Simulation summary

ordered GeS0.5Te0.25Se0.25 (Pc, #7) | PET-MAD-S 1.6 (machine-learned potential) (remark: doubtful: it includes the strain energy of another functional's geometry) | ΔH_mix relative to Ge2SSe (Pmn21) and Ge2STe (Pmn21): 5.649 meV per atom